First-principles data

At the PET-OMat-S (machine-learned potential) level, V₂ZrHfS₈ in C2/m (remark: doubtful: it includes the strain energy of another functional's geometry) shows a ΔE_mix vs. P2/m HfVS₄ and P2/m ZrVS₄ of 0.034 meV atom⁻¹.